compound & space group & functional & result \\
\hline
TlMnGeCl$_{6}$ & #149 & r²SCAN+U+rVV10 & DOS-weighted average of E − E$_{VBM}$ over occupied Ge 4s states -7.46 eV; 4p-projected electron count per Ge site in the occupied bands 1.7; 3p-projected electron count per Cl site in the occupied bands 5.4; DOS-weighted average of E − E$_{VBM}$ over occupied Cl 3p states -3.32 eV \\
Cs5PbS4 & Pmmn & r²SCAN+rVV10 & DOS-weighted average of E − E$_{VBM}$ over occupied S 3p states -1.78 eV \\